DFT results

Q: What does G₀W₀@r²SCAN give for tetragonal SiC3 (I-42d, tetragonal)?
A: The one-shot GW band gap is 2.67 eV.

Q: What does G₀W₀@r²SCAN give for triclinic W2CrO9 (P-1, triclinic)?
A: The one-shot GW band gap is 3.68 eV.

Task: estimate the G₀W₀@r²SCAN result for LiWO3 (P21/c) (against: TiO2).
Answer: one-shot GW band gap 2.04 eV

Task: estimate the G₀W₀@r²SCAN result for orthorhombic RaSiN2 (Cmce, orthorhombic).
Answer: one-shot GW band gap 4.27 eV

Task: estimate the G₀W₀@r²SCAN result for CaHg2Cd2O4(OH)F (C2/m).
Answer: one-shot GW band gap 2.77 eV

Task: estimate the G₀W₀@r²SCAN result for orthorhombic AlScMg2O5 (Cmcm, orthorhombic).
Answer: one-shot GW band gap 6.94 eV

Q: What does G₀W₀@r²SCAN give for monoclinic RbClO4 (P2_1/m, monoclinic)?
A: The one-shot GW band gap is 10.01 eV.

Q: What does G₀W₀@r²SCAN give for Ga6SnO10F2 (C2/m)?
A: The one-shot GW band gap is 4.62 eV.

Task: estimate the G₀W₀@r²SCAN result for AlB3O6 (P21/c).
Answer: one-shot GW band gap 8.91 eV

Q: What does G₀W₀@r²SCAN give for Bi2Sc3SbO12 (P2/c)?
A: The one-shot GW band gap is 3.18 eV.

Q: What does G₀W₀@r²SCAN give for rhombohedral LiGe2As3O12 (R-3c, rhombohedral)?
A: The one-shot GW band gap is 5.52 eV.

Q: What does G₀W₀@r²SCAN give for trigonal LaRbSi2Te2O12 (P312, trigonal)?
A: The one-shot GW band gap is 6.60 eV.

Task: estimate the G₀W₀@r²SCAN result for LiGaAlSbO6 (Pna21).
Answer: one-shot GW band gap 5.26 eV

Q: What does G₀W₀@r²SCAN give for orthorhombic AcLaN2 (Pmn2_1, orthorhombic)?
A: The one-shot GW band gap is 1.54 eV.

Task: estimate the G₀W₀@r²SCAN result for trigonal SrK2O2 (P-3m1, trigonal).
Answer: one-shot GW band gap 3.90 eV

Task: estimate the G₀W₀@r²SCAN result for Li3Ba3LaSm2O9 (C2221) (remark: 4f levels left out).
Answer: one-shot GW band gap 5.02 eV

Q: What does G₀W₀@r²SCAN give for tetragonal LiCsTe (P4/nmm, tetragonal)?
A: The one-shot GW band gap is 3.91 eV.

Task: estimate the G₀W₀@r²SCAN result for rhombohedral Ga3Al2O10As (R-3, rhombohedral).
Answer: one-shot GW band gap 4.81 eV

Q: What does G₀W₀@r²SCAN give for trigonal Tm2LiPS2 (P-3m1, trigonal) (against: TiO2) (remark: 4f levels left out)?
A: The one-shot GW band gap is 1.63 eV.

Q: What does G₀W₀@r²SCAN give for Mg2SnSiP4 (I-4)?
A: The one-shot GW band gap is 2.55 eV.

Task: estimate the G₀W₀@r²SCAN result for monoclinic Mo4Dy2LiKO16 (C2/c, monoclinic) (remark: 4f levels left out).
Answer: one-shot GW band gap 5.35 eV

Q: What does G₀W₀@r²SCAN give for orthorhombic WO3 (Pnma, orthorhombic)?
A: The one-shot GW band gap is 2.80 eV.
When WO3 (monoclinic, P21/c) is measured, the band gap is 2.8 eV.

Q: What does G₀W₀@r²SCAN give for Li6Nb5WOF35 (P1)?
A: The one-shot GW band gap is 8.31 eV.

Task: estimate the G₀W₀@r²SCAN result for cubic FrAt (Pm-3m, cubic).
Answer: one-shot GW band gap 4.71 eV